Br5Nb [#2] was studied in r2SCAN+rVV10, where its cohesive energy E_coh equals 3.37 eV/atom.